Computed values

compound & case & method & remark & result \\
\hline
B1 MgO & $\mathrm{Co_{Mg}}$ defect, total magnetic moment 2 μB for q = +1 and 3 μB for q = 0, metastable configuration at q = +1 & r²SCAN & a lower electronic state was found; such values missed their lab check & ΔE$_{rel}$ at q = +1, initial geometry q = 0 1.15 eV; dimensionless Huang–Rhys coupling constant S for the defect relaxing in charge state +1 from its charge 0 geometry 17; effective phonon energy ħΩ in charge state +1, along the +1/0 configuration coordinate 59 meV; ΔE$_{rel}$ at q = 0, initial geometry q = +1 1.37 eV; dimensionless Huang–Rhys coupling constant S for the defect relaxing in charge state 0 from its charge +1 geometry 20; effective phonon energy ħΩ in charge state 0, along the +1/0 configuration coordinate 62 meV \\
baddeleyite-type HfO$_2$ & ($\mathrm{Sr_{Hf}}$ + $\mathrm{V_{O}}$) complex, O site with Hf coordination number 3 and average bond distance 2.08 Å, supercell moment 0 μB for charge +2, 1 μB for charge +1, metastable atomic arrangement for charge +2 & HSE & may be a broken-symmetry spin state; one charge is never the lowest (negative U); such values missed their lab check & ΔE$_{rel}$ at q = +1, initial geometry q = +2 1.25 eV \\
low quartz (O$_2$Si) & ($\mathrm{S_{O}}$ + $\mathrm{Zr_{Si}}$) complex, M$_{tot}$ = 1 μ_B at q = -1, M$_{tot}$ = 0 μ_B at q = -2 & HSE & it has rearranged away from the named sites; a lower electronic state was found; such values missed their lab check & ΔE$_{rel}$ at q = -1, initial geometry q = -2 2.16 eV; ΔE$_{rel}$ at q = -2, initial geometry q = -1 2.28 eV \\
Si-I & ($\mathrm{Au_{Si}}$ + $\mathrm{Li_{i}}$) complex, M$_{tot}$ = 1 μ_B at q = -1, M$_{tot}$ = 0 μ_B at q = -2 & HISS & such values missed their lab check & ΔE$_{rel}$ at q = -1, initial geometry q = -2 0.12 eV; dimensionless Huang–Rhys coupling constant S for the defect relaxing in charge state -1 from its charge -2 geometry 6.4; effective phonon energy ħΩ in charge state -1, along the -1/-2 configuration coordinate 19 meV; ΔE$_{rel}$ at q = -2, initial geometry q = -1 0.12 eV; dimensionless Huang–Rhys coupling constant S for the defect relaxing in charge state -2 from its charge -1 geometry 6.4; effective phonon energy ħΩ in charge state -2, along the -1/-2 configuration coordinate 18 meV \\